Formula	Space group	Method	Remark	Result
Rh4SiP	R-3m	r²SCAN	-	first-neighbor distance r(Rh–P) 2.35 Å; first-neighbor distance r(Rh–Si) 2.41 Å
LaNi2Cu	R-3m	r²SCAN	-	reflectance at 450 nm 50 %; reflectance at 550 nm 56 %; reflectance at 633 nm 58 %; reflectance at 650 nm 59 %
LaRhAgGa2	P4/nmm	r²SCAN	-	compression modulus 96 GPa
Y3Pd2Au3	P-62m	r²SCAN	-	absorption cross section per unit volume of a small sphere in water from 400 to 700 nm 22 μm²/μm³; absorption cross section per unit volume of a small sphere in water from 700 to 1350 nm 6.8 μm²/μm³
Sc2Ru5InB2	P4/mbm	r²SCAN	elastically unstable	elastic tensor component C11 199 GPa; elastic tensor component C12 274 GPa; elastic tensor component C13 139 GPa; elastic tensor component C33 375 GPa; elastic tensor component C44 103 GPa; elastic tensor component C66 85.0 GPa
Ta3AsTe3	P63/m	r²SCAN	-	D(EF) 0.24 per eV per atom
InCr2VO6	R3	r2SCAN+U	-	calculated band gap 1.70 eV
Cu2AlBS4	I-4	r²SCAN	-	number of 3d electrons per copper atom in filled states 9.8; VBM-referenced center of mass of the occupied Cu 3d partial DOS -1.81 eV; number of 3p electrons per aluminum atom in filled states 1.7; number of 2p electrons per boron atom in filled states 2.3; number of 3p electrons per sulfur atom in filled states 4.7; VBM-referenced center of mass of the occupied S 3p partial DOS -4.45 eV
HfV6P4	P-6m2	r²SCAN	-	imaginary part of the dielectric constant due to interband transitions at 3 eV 14; imaginary part of the dielectric constant due to interband transitions at 5 eV 11
Mo2Ir2PtB5	Imm2	r²SCAN	-	unscreened free-carrier plasma energy ħω_p 3.65 eV; lowest principal unscreened plasma frequency 2.74 eV; solar energy absorption of an opaque layer 42 %; T_lum (film thickness 10 nm) 24 %; energy width ΔE of the hyperbolic window 0.00 eV; interband ε2 averaged over 800–2500 nm 44
Y4Pt3Cu	Pmm2	r²SCAN	-	lightness in the CIE L*a*b* color space 72; CIELAB a* 2; CIELAB yellow-blue coordinate b* -3; chroma C* 3
Ni7PdPt4	P-1	r²SCAN	-	magnetic moment on the palladium atom 0.28 μB
C12H12O6P2Pb	C2/c	r2SCAN+rVV10	-	band gap pressure coefficient -128 meV/GPa; calculated bandgap volume deformation potential αV 2.38 eV; calculated volume deformation potential of the minimum direct band gap 1.91 eV; bulk modulus −V(∂P/∂V) 18.5 GPa
NbNiZn	P-62m	r²SCAN	-	imaginary part of the dielectric constant due to interband transitions at 3 eV 20; imaginary part of the dielectric constant due to interband transitions at 5 eV 6.8
MnPaGe2O8	I-4m2	r2SCAN+U	-	current spin polarisation P 88 %
PtCu5	Cm	r²SCAN	-	density of states at the Fermi level with spin-orbit coupling 0.33 per eV per atom; atomisation energy per atom including spin-orbit effects 4.16 eV per atom
AgSn2As3	Cc	r2SCAN+rVV10	-	EF-referenced center of mass of the occupied As 4s partial DOS -11.35 eV; number of 4p electrons per arsenic atom in filled states 3.7; EF-referenced center of mass of the occupied As 4p partial DOS -3.39 eV
ScCo2NiC	P4/mmm	r²SCAN	-	mean Bader charge on scandium atoms 1.57 e; mean Bader charge on cobalt atoms -0.03 e; mean Bader charge on nickel atoms -0.19 e; mean Bader charge on carbon atoms -1.31 e
NaCaCrCl6	P-31c	r2SCAN+U+rVV10	-	magnetic moment 0.33 Bohr magnetons per atom
La2Ir9B6	P6/mmm	r²SCAN	-	density of states at the Fermi level with spin-orbit coupling 0.20 per eV per atom; atomisation energy per atom including spin-orbit effects 6.66 eV per atom
MgPd3Al6	P21/m	r²SCAN	-	mean atomic volume 16.5 Å³/atom
barium perchlorate	Fddd	r²SCAN	-	energy separation between the two highest valence bands 0.00 eV
C5H2BrI2N	Pnma	r2SCAN+rVV10	-	electric field gradient (EFG) Vzz at nitrogen nuclei -8.80 ×10²¹ V/m²; nitrogen electric field gradient (EFG) asymmetry parameter 0.29; unsigned quadrupole coupling constant (QCC) of N 4.35 MHz; position of the highest-frequency peak in the nitrogen NQR spectrum 3.58 MHz; electric field gradient (EFG) Vzz at bromine nuclei 78.6 ×10²¹ V/m²; bromine electric field gradient (EFG) asymmetry parameter 0.15
Ra(AsF6)2	P1	r2SCAN+rVV10 shifted to the HSE06 gap	-	refractive index in the long-wavelength limit 1.44; high-frequency dielectric constant 2.08; index of refraction n for 589 nm light 1.45; optical birefringence (λ → ∞) 0.006; birefringence at 589 nm 0.006; Abbe number (νd) 100